DFT results

crystal; symmetry; case; method; remark; result
cubic PbIn₂; Fm-3m, No. 225; with the lattice vectors of Mg₂Pb; RPBE; -; theoretical VBM–CBM gap 0.00 eV
Cd5S2SeTe2; R3m; -1.5% uniaxial strain along [0001]; DFT (PBEsol); doubtful: the gap is so narrow that the bands may be crossed or inverted; theoretical VBM–CBM gap 0.04 eV
PtNi4CuAl6; Pm; -; PET-OMat-S (machine-learned potential); without LO-TO splitting; ω_max(Γ) 367 cm⁻¹
trigonal Co₂MgO₃; P3m1, No. 156; under 16 GPa pressure; DFT (PBE); -; max. atomic spin moment m_s 2.396 μ_B